Computed values

At the harmonic transition-state theory on optB88-vdW//rev-vdW-DF2 level, the reaction C2H6* → C2H5* + H* on Al/Co-terminated CoAl(110) (remark: the same calculation in rev-vdW-DF2 missed its lab check on barriers) shows a log10 of the forward rate coefficient in s⁻¹ at 200 °C of 5.4, a log10 of the forward rate coefficient in s⁻¹ at 300 °C of 6.5, a log10 of the forward rate coefficient in s⁻¹ at 400 °C of 7.2, a 300 °C reverse rate constant per site at unit coverages, log10(k/s⁻¹) of 6.0 and a log10 γ at 300 °C, γ = reaction probability per gas-surface collision of -5.2.

According to r²SCAN+rVV10//rev-vdW-DF2, the reaction CH3NH2* → CH3NH* + H* on Si-terminated ZrSi2(021) (axes c < a < b) (remark: the same calculation in rev-vdW-DF2 missed its lab check) has an E_TS − E_IS, with the adsorbed reactant as initial state of 0.70 eV and a transition-state energy referenced to the vapor-phase reactant of -0.43 eV.

At the LAK on r²SCAN geometries level, a Ga atom (bonded to 4 O at 1.83 to 1.89 Å) in amorphous multicomponent oxide with In, Ga and Zn cations in a mole ratio of 2:2:1 (defect-free, melt-quenched sample 1) (remark: such values missed their lab check; a learned potential made the glass) shows a C_Q(⁷¹Ga) of -7.5 MHz.

At the RPBE//rev-vdW-DF2 level, the reaction PH3* → PH2* + H* on Ni-terminated δ-Ni2Si(100) (axes b < a < c) shows an E_TS − E_IS, with the adsorbed reactant as initial state of 0.25 eV and a transition-state energy referenced to the vapor-phase reactant of -0.83 eV.

At the detailed balance with unit sticking on r²SCAN+rVV10//rev-vdW-DF2 level, AlH2(Me-amd) adsorbed on Al/Sc-terminated Al3Sc(111) (Me-amd: N,N'-dimethylacetamidinate) (remark: the same calculation in rev-vdW-DF2 missed its lab check on binding energies; some starts fell apart, so it may be short-lived) shows a log10 k_des (s⁻¹) at 200 °C of 4.5, a log10 k_des (s⁻¹) at 300 °C of 7.4 and a log10 k_des (s⁻¹) at 400 °C of 9.4.

At the DFT-r2SCAN level, amorphous In2O3 containing an O_i defect (at a site where it rests at charge 0 as a peroxide ion, with O bonded to In at 2.15 Å, In at 2.40 Å, and O bonded to In at 2.20 Å, In at 2.23 Å, In at 2.26 Å, Fermi level at the conduction band minimum, against ½O2) (remark: a learned potential made the glass; not checked against measurements, and a related check on crystals missed; one site in one model) shows a ΔE_f (charge 0) of 0.91 eV and a ΔE_f (charge -2) of 0.08 eV.

At the ωB97X-D3(BJ) level, an intermediate in the gas-phase ligand-exchange reaction MoO2Br2 + AlH(CH3)2 → MoH(O)2Br + Al(CH3)2Br (spin singlet, original and newly formed bonds coexisting) shows a d(Al–Br) for the bond formed by the reaction of 2.41 Å and a Mayer bond index of the Al-Br bond that the reaction creates of 0.60.

At the DLPNO-CCSD(T)/CBS//B3LYP-D4 plus ωB97M-V/SMD solvation level, the aqueous cleavage of the Si-O bond of Si(OH)F2-OSiH3 (a cluster model of SiO2) by HF with H3O⁺ (3 further explicit waters, etchant at 1 mol/L, its parts already together, associative path) (remark: this method missed its lab check) shows a largest free energy barrier at 25 °C measured from the reactants or any preceding minimum of 53.6 kJ mol⁻¹ and a log10 of the reaction rate per bond in 1/s from the Eyring equation at 25 °C with the preassociated etchant complex at 1 M of 3.4.

At the r²SCAN + Kubo-Greenwood on PBEsol geometries level, randomly placed Al atoms on Ti sites in TiAl [P4/mmm] (2.9 per 100 lattice sites, or 6% of the Ti sites, atoms at rest, averaged over directions) (remark: not checked against measurements) shows a ρ_0 of 39.8 μΩ cm and a specific residual resistivity of the defects ρ_0/c of 14 μΩ cm per % of sites.

At the r²SCAN-D4//ωB97X-D3(BJ) level, the gas-phase dissociation HfFCl → HfCl + F (remark: not checked against measurements) shows a bond cleavage energy at 0 K of 6.99 eV.

According to DFT-r2SCAN, the [010](101) symmetrical tilt boundary in rutile-type TiO2 (remark: not checked against measurements; may depend on the cell's size; a lower structure may exist) has a W_sep of 2.47 J m-2.

At the r²SCAN ΔSCF on r²SCAN+rVV10 geometries level, a surface Mo atom (bonded to 2 H and 10 Mo, and to Si of the adsorbate; 0.1 Å above the adsorbate-free surface's top heavy atom) beside reacted trisilylamine (split into H7NSi3 (on Mo) and 2 × H (on Mo)) on pristine molybdenum (110) substrate (surface coverage 0.89 nm⁻²) (remark: its lab check passed, but had no case like this; other products may be lower) shows a Mo 3d5/2 binding energy (referenced to the Fermi level, calibrated to one measured line) of 227.78 eV, a Mo 3d5/2 binding energy shift relative to the substrate peak of -0.11 eV, a Mo 3d5/2 core-level shift excluding final-state screening, relative to the same line of the substrate of -0.07 eV and a final-state term of ΔE_B(Mo 3d5/2) relative to the substrate peak of -0.04 eV.

According to rev-vdW-DF2 with spin-orbit coupling, a 4-layer stack of BN in Ab Ca Ac Cb stacking (anion positions in capital letters, lowest atomic plane first) (remark: not checked against measurements) has a theoretical energy gap of 4.31 eV.

At the r²SCAN on HSE06 geometries level, Al_Si-Co_i in diamond cubic Si [Fd-3m] (charge 0, spin 1, about C3v symmetry, nucleus: Si with 4 Si at 2.35 to 2.36 Å, 4.48 Å from the atom with the most spin, mean of 6 alike) shows a ∫(ρ↑ − ρ↓) dV over the atom's Voronoi cell of 0.011 electrons.

According to scalar-relativistic r²SCAN, an isolated system of one neutral potassium atom and one neutral osmium atom (lowest state found, E(AB) − E(A) − E(B)) (remark: not checked against measurements; lacks spin-orbit coupling, which matters here) has an E_int at R = 1 Å of 140.3 eV, an E_int at R = 1.1 Å of 88.62 eV, an E_int at R = 1.2 Å of 56.79 eV, an E_int at R = 1.3 Å of 36.57 eV, an E_int at R = 1.4 Å of 23.43 eV and an E_int at R = 1.5 Å of 14.56 eV.

At the PBEsol on HSE06+D3(BJ) geometries level, an O dangling bond (backed by two Hf) (charge -1; 1.5 Å into the amorphous HfO2 from the interface; nearest its centre are O at 0.0 Å, Hf at 1.9 Å and Hf at 2.0 Å) in a stack of a-HfO2/ML-WSe2 (remark: atoms' shifts narrowly missed their lab check; one small model of the interface) shows an initial-state O 1s core-electron binding energy shift (ΔCEBE) induced by the defect on one atom lying 4.0 Å from its centre, the higher in value of 2 classes at that radius of -0.21 eV.

According to r²SCAN+rVV10, a rutile cell of 8 TiO2 formula units in which 4 Sc and 4 Sb occupy Ti sites (lowest arrangement found, stress-free, space group Cmmm, the ideal rutile cell's axes a ≤ b) (remark: not checked against measurements) has a unit cell parameter a of 4.753 Å, a unit cell parameter b of 4.753 Å, a lattice parameter c of 3.135 Å, a V_f.u. of 35.39 Å³ and a max. cell-angle deviation from 90° of 2.3 °.

At the PBEsol ΔSCF on r²SCAN+rVV10 geometries level, a Ru atom (bonded to 7 C) of gaseous tricarbonyl(2,3-dimethylbutadiene)ruthenium (Ru(dmbd)(CO)3) (in the isolated-molecule limit) (remark: its lab check passed, but lacked some of these elements; its calibration, in a metal, may not carry over; less sure for a transition metal in a compound) shows a Ru 3d5/2 ionization potential (IP, relative to vacuum, aligned to one experimental line) of 287.22 eV.

According to TASK on r²SCAN geometries, the Ia-3 phase of In2O3 in which silicon substitutes for 6.25% of the indium atoms (1.9×10²¹ dopants per cm³) (ordered neutral dopants, site CN = 6 (O neighbors), undoped-host lattice (r2SCAN), site sym. -3, w/o SOC) (remark: the same calculation in HSE06 missed its lab check; another form is close in energy, and other methods may prefer it) has a theoretical E_g(charged) − E_g(neutral) for the undoped host with as many extra electrons in jellium of -0.098 eV, an optical bandgap increase of the undoped host with as many excess electrons in a homogeneous neutralizing background of 1.543 eV, an optical effective mass of the undoped host with the same number of electrons added in a jellium background of 0.458 m₀ and a bare plasma frequency ω_p of the dopant-free host with equally many electrons in jellium of 2.40 eV.

At the transition-state theory on r²SCAN+rVV10 level, the reaction Si-H + HF → Si-F + H2 of one molecule with one Si-H bond in amorphous H12Si108 (a-Si:H, 10 at.% H) (at one 1.5 Å bond picked for a low product, with the attacked Si bonded to 1 H and 3 Si, and the leaving H to 1 Si) (remark: not checked against measurements; a learned potential made the glass; no tunnelling or back reaction) shows a log10 of the pre-exponential factor in s⁻¹ at 25 °C, including the zero-point contribution of 13.7, a log10 rate coefficient (s⁻¹, molecule already at the bond, 400 °C) of 2.1, a log10 of the pre-exponential factor in s⁻¹ at 400 °C, including the zero-point contribution of 12.9, a log10 rate coefficient (s⁻¹, molecule already at the bond, 900 °C) of 6.4 and a log10 of the pre-exponential factor in s⁻¹ at 900 °C, including the zero-point contribution of 12.6.

At the HSE06 on r²SCAN geometries level, 4H-SiC (P63mc) at a substitutional P doping level of 7.6×10²⁰/cm³ (1.56% of Si lattice sites) (neutral dopant in a periodic supercell, quasi-cubic site with 4 C neighbors, undoped r2SCAN lattice parameters, 3m site symmetry, without SOC) (remark: this method missed its lab check; another form is close in energy, and other methods may prefer it) shows a m*_opt (undoped host, rigid bands, same electron concentration) of 0.412 m₀ and an unscreened intraband plasma energy ħω_p of the dopant-free host with the Fermi level rigidly shifted to the same electron density of 1.59 eV.

According to HSE06 on r²SCAN geometries, a Zn atom (neighbours O at 1.87, 1.98, 2.02 and 2.43 Å; H at 1.70 Å; nearest metal Zn at 2.80 Å; 1.7 Å from the defect) at an O vacancy holding one H (charge 0; as H on metal; the missing O was bonded to 2 In, 1 Ga and 1 Zn; nearest metals In at 1.6 Å, Ga at 2.3 Å, Zn at 2.3 Å, In at 2.4 Å and Ga at 3.4 Å) in a-InGaZnO4 obtained at a quenching rate of 3 K ps⁻¹ (remark: not checked against measurements; a learned potential made the glass; it may ionize in a larger cell; the isotropic part lacks core polarization; this form is never the stable one in HSE06) has an a_iso(⁶⁷Zn) of 23.6 MHz, a ⁶⁷Zn hyperfine tensor eigenvalue closest to zero of 21.4 MHz, a ⁶⁷Zn hyperfine tensor eigenvalue of second-largest magnitude of 22.0 MHz and a ⁶⁷Zn hyperfine coupling A_zz (largest-magnitude principal value) of 27.4 MHz.

At the HSE06 on r²SCAN+rVV10 geometries level, a bilayer of α-In2Se3 (fourfold side down) on α-In2Se3 (fourfold side up) in AcBbA BcCaB stacking (at -4% biaxial strain, sites lettered from the bottom, anions in capitals) (remark: not checked against measurements; a layer's own planes slip at some shifts, so it may keep its form only by symmetry) shows an avg. ESP at upper-layer atoms minus avg. ESP at lower-layer atoms of -8.2 mV.

At the r²SCAN+rVV10 level, the reaction [C6H7N]* + MoCl5 → [C6H7N]·MoCl5 at a full inhibitor layer of aniline (bound by aniline → C6H6N* + H*; 1.7 per nm²) on amorphous HfO2 with no terminating surface groups (supercell area of 1.19 nm²) (remark: one patch of a glass that a learned potential made) shows a r‡(Mo–N) for the reacting atoms of 2.57 Å and a r‡(N–Hf) for the reacting atoms of 2.69 Å.